First-principles data

formula, system, theory, remark, combined contribution of all cadmium atoms to the net spin magnetisation [electrons], combined contribution of all gallium atoms to the net spin magnetisation [electrons], combined contribution of all oxygen atoms to the net spin magnetisation [electrons], combined contribution of all phosphorus atoms to the net spin magnetisation [electrons]
gallium(III) phosphide, "Cd–O defect pair (Cd_Ga–O_P), charge state -1, total spin 1/2, approximate point group C3v", PBEsol on HSE06 geometries, this charge is never the stable one; probably depends on the cell's size, 0.05, 0.49, 0.09, 0.38